According to r²SCAN+U, Ca2AlCrO5 (space group #46) has a G-modulus of 83 GPa and an elastic modulus (E) of 210 GPa.

At the r²SCAN level, Ti8N5 (space group #166) shows a G-modulus of 99 GPa and an elastic modulus (E) of 258 GPa.

At the r²SCAN level, Th2C2Te (space group #15) shows a G-modulus of 49 GPa and an elastic modulus (E) of 125 GPa.

According to r²SCAN+U, BaMn2O4 (space group #11) has a G-modulus of 41 GPa and an elastic modulus (E) of 108 GPa.

At the GGA-PBEsol level, Ir3Sn7 (space group #229) shows a G-modulus of 72 GPa and an elastic modulus (E) of 181 GPa.

According to r²SCAN, Ti5Ge2Sb2 (space group #64) has a G-modulus of 51 GPa and an elastic modulus (E) of 133 GPa.

At the r²SCAN level, Hg3ZnTe4 (space group #121) shows a G-modulus of 16 GPa and an elastic modulus (E) of 43 GPa.

According to r²SCAN, LiCo2Ni8 (space group #12) has a G-modulus of 93 GPa and an elastic modulus (E) of 238 GPa.

According to r²SCAN+rVV10, rock-salt yttrium monobismuthide (space group #225) has a G-modulus of 37.3 GPa and an elastic modulus (E) of 92.9 GPa.

At the r²SCAN level, ZnAl2GeN4 (space group #31) shows a G-modulus of 117 GPa and an elastic modulus (E) of 294 GPa.

At the r²SCAN level, V5SiB2 T2 phase shows a G-modulus of 187 GPa and an elastic modulus (E) of 445 GPa.

According to r²SCAN+rVV10, Hg3CdS4 (space group #121) has a G-modulus of 14 GPa and an elastic modulus (E) of 38 GPa.